We ran RPBE//rev-vdW-DF2 on the bond-breaking step that turns adsorbed Si2Cl6 into adsorbed SiCl2SiCl3 plus chlorine adatom on Co/Si-terminated CoSi(100) and found that its transition-state energy relative to the gas-phase reactant is 0.23 eV.
When the reaction Si(CH3)3(OC(CF3)(CHC(CF3)(O)))* → hfac* + Si(CH3)3* on Ir(111) (hfac: hexafluoroacetylacetonate) is calculated with RPBE//rev-vdW-DF2, the transition-state energy relative to the gas-phase reactant is 2.07 eV.